| compound | symmetry | case | functional | remark | result |
|---|---|---|---|---|---|
| BiN2F5 | Immm, No. 71 | [010], [100] shear strain component = +2.4% | r2SCAN+D3(BJ) | - | lowest Γ-point phonon frequency excluding acoustic modes (imaginary reported as negative) 45.61 cm⁻¹ |
| Cu2IrZn | P4/mmm, No. 123 | - | DFT (PBEsol) | - | lowest Γ-point phonon frequency excluding acoustic modes (imaginary reported as negative) 139.9 cm⁻¹ |
| Hf2SnSe6 | P-3m1, No. 164 | - | rev-vdW-DF2 | - | lowest Γ-point phonon frequency excluding acoustic modes (imaginary reported as negative) -26.41 cm⁻¹ |
| YNiMnZn | R3m, No. 160 | - | DFT (r2SCAN) | - | lowest Γ-point phonon frequency excluding acoustic modes (imaginary reported as negative) 96.51 cm⁻¹ |
| BaCdOTe | P63mc, No. 186 | - | DFT (r2SCAN) | - | lowest Γ-point phonon frequency excluding acoustic modes (imaginary reported as negative) 35.88 cm⁻¹; mean κ_lat (T = 300 K) 2.626 W/(m·K); κph(300 K) perpendicular to the c axis 3.209 W/(m·K); c-axis component of the lattice thermal conductivity tensor at 300 K 1.461 W/(m·K); mean phonon thermal conductivity κph at 300 K, excluding phonon-isotope scattering 2.649 W/(m·K) |
| NH4At | Imm2, No. 44 | - | r2SCAN+D3(BJ) | - | lowest Γ-point phonon frequency excluding acoustic modes (imaginary reported as negative) -111.3 cm⁻¹; ⟨ε∞⟩ 3.155; zero-frequency electronic refractive index (directional average) 1.776 |
| Ba2Sr2Ca4Si3Ge | I4mm | - | PET-OMAD-S (machine-learned potential) | - | lowest Γ-point phonon frequency excluding acoustic modes (imaginary reported as negative) 41.92 cm⁻¹ |
| VRu | P4/mmm | - | PET-OMat-S (machine-learned potential) | - | lowest Γ-point phonon frequency excluding acoustic modes (imaginary reported as negative) 92.57 cm⁻¹ |
| B2NP | R3m, No. 160 | (0001) plane strained biaxially by +1.5%, remaining dimensions unchanged | SevenNet-l3i5 (machine-learned potential) | - | lowest Γ-point phonon frequency excluding acoustic modes (imaginary reported as negative) 178.0 cm⁻¹ |
| Ba2MnTeO6 | Fm-3m | +1.5% biaxial strain in the (001) plane | DFT (PBEsol) | not the ground state | lowest Γ-point phonon frequency excluding acoustic modes (imaginary reported as negative) 88.04 cm⁻¹ |
| ZnPd3 | I4/mmm, No. 139 | - | hybrid DFT (HSE06) | - | lowest Γ-point phonon frequency excluding acoustic modes (imaginary reported as negative) 127.9 cm⁻¹ |
| Pt2NiSi6 | P-3m1, No. 164 | - | DFT (PBEsol) | - | lowest Γ-point phonon frequency excluding acoustic modes (imaginary reported as negative) 51.85 cm⁻¹; e-ph resistivity at 300 K (I ∥ ab) 18.52 μΩ cm; c-axis electron-phonon resistivity at 300 K 26.98 μΩ cm; λ 0.392; electronic mean free path at T = 300 K 8.751 nm |
| MgCd3Hg2S6 | P3m1 | +1.6% uniaxial strain along [11-20] | DFT (PBEsol) | - | lowest Γ-point phonon frequency excluding acoustic modes (imaginary reported as negative) 21.50 cm⁻¹ |
| AgSbSe | Pnma, No. 62 | - | DFT (r2SCAN) | - | lowest Γ-point phonon frequency excluding acoustic modes (imaginary reported as negative) 13.66 cm⁻¹; mean κ_lat (T = 300 K) 0.931 W/(m·K); mean phonon thermal conductivity κph at 300 K, excluding phonon-isotope scattering 0.933 W/(m·K) |
| SrLa2O2F4 | I4/mmm, No. 139 | - | hybrid DFT (HSE06) | - | lowest Γ-point phonon frequency excluding acoustic modes (imaginary reported as negative) -60.10 cm⁻¹ |
| TiRu2RhAl2 | Cmmm, No. 65 | ε_[010] = +2.4%, uniaxial | DFT (PBEsol) | - | lowest Γ-point phonon frequency excluding acoustic modes (imaginary reported as negative) 127.8 cm⁻¹ |